Calculated properties

Compound & Space group & Theory & Result \\
\hline
CaZnPBr & R-3m & r2SCAN+rVV10 & mean Bader charge (Ca) 1.49 e; mean Bader charge (Zn) 0.64 e; mean Bader charge (P) -1.36 e; mean Bader charge (Br) -0.77 e \\
Ba8W3Re2O24 & R-3m & r2SCAN & mean Bader charge (Ba) 1.62 e; mean Bader charge (W) 3.03 e; mean Bader charge (Re) 3.05 e; mean Bader charge (O) -1.17 e \\